First-principles data

| Formula | Space group | Case | Method | Result |
|---|---|---|---|---|
| Co2Ge3SbO12 | P21 | - | r²SCAN+U | E_form -1.53 eV atom⁻¹ |
| Y3As5O12(100) surface | I-43m, No. 217 | - | r²SCAN | ionization potential (IP) 5.74 eV |
| In2GaAs3 | P3m1 | - | r²SCAN | G-modulus 33 GPa; modulus of elasticity 83 GPa |
| Pd2B(100) surface | Pa-3, No. 205 | sites: 1 | RPA, on RPBE's structures | hydrogen adsorption energy in the random phase approximation -0.07 eV; sulfur adsorption energy in the random phase approximation -1.20 eV; E_ads(H) − E_ads(S) (RPA) 1.13 eV |